DFT results

PdPt3Se8 (space group R-3) by PBEsol+DMFT -> largest screened d-shell local moment in the paramagnetic phase 0.071 μB, largest instantaneous d-shell moment m_inst 0.876 μB, quasiparticle mass enhancement factor m*/mb 1.017
RhNiZn2 (space group Fm-3m) by PBEsol+DMFT -> largest screened d-shell local moment in the paramagnetic phase 0.069 μB, largest instantaneous d-shell moment m_inst 1.013 μB, quasiparticle mass enhancement factor m*/mb 1.340
Ni2SiO4 (space group Fd-3m), Li at the Si position, 1 in 4 by PBEsol+DMFT -> largest screened d-shell local moment in the paramagnetic phase 1.833 μB, largest instantaneous d-shell moment m_inst 1.884 μB
MnTi2Ba3O9 (space group P-3m1) by PBEsol+DMFT -> largest screened d-shell local moment in the paramagnetic phase 2.966 μB, largest instantaneous d-shell moment m_inst 3.173 μB
Pt9FeZr2 (space group P4/mmm), neutral vacancy on the Pt sublattice (site 3 of 4), 24-atom cell by PBEsol+DMFT (remark: not the ground state) -> largest screened d-shell local moment in the paramagnetic phase 2.995 μB, largest instantaneous d-shell moment m_inst 3.103 μB
TaCo3 (space group P63/mmc), (0001) surface, 10.3 Å film by PBEsol+DMFT -> largest screened d-shell local moment in the paramagnetic phase 0.535 μB, largest instantaneous d-shell moment m_inst 1.508 μB, quasiparticle mass enhancement factor m*/mb 1.716
RbMoTeO6 (space group P312) by PBEsol+DMFT -> largest screened d-shell local moment in the paramagnetic phase 0.393 μB, largest instantaneous d-shell moment m_inst 1.596 μB, quasiparticle mass enhancement factor m*/mb 1.637
orthorhombic CuGeO3 (space group Pmma), S substituting for O (3-fold site), 1 in 18 by PBEsol+DMFT (remark: not the ground state) -> largest screened d-shell local moment in the paramagnetic phase 0.916 μB, largest instantaneous d-shell moment m_inst 0.967 μB
MnBiO3 (space group Pnma) by PBEsol+DMFT -> largest screened d-shell local moment in the paramagnetic phase 3.882 μB, largest instantaneous d-shell moment m_inst 4.005 μB
(11-20) ZnCuOS surface (space group P3m1), 5.0 Å film by PBEsol+DMFT -> largest screened d-shell local moment in the paramagnetic phase 0.080 μB, largest instantaneous d-shell moment m_inst 0.580 μB, quasiparticle mass enhancement factor m*/mb 1.067
AlCo2Zr (space group Pm-3m) by PBEsol+DMFT -> largest screened d-shell local moment in the paramagnetic phase 0.365 μB, largest instantaneous d-shell moment m_inst 1.437 μB, quasiparticle mass enhancement factor m*/mb 1.586
kesterite ZnCu2GeS4, Mn at the Cu position (site 1 of 2), 1 in 8 by PBEsol+DMFT -> largest screened d-shell local moment in the paramagnetic phase 4.722 μB, largest instantaneous d-shell moment m_inst 4.753 μB